DFT results

P21/c HfO2 co-doped with 6.25% Y and 3.12% Ce on the cation sublattice, charge-compensated by vacancies on 1.56% of O sites, stress-free, Hf29Y2CeO63 SQS supercell, one configuration by r2SCAN → mean static dielectric constant at fixed strain 18.3, smallest eigenvalue of the static εr tensor at zero strain change 15.6, intermediate principal static dielectric constant at constant strain 19.0, largest principal static εr at constant strain 20.3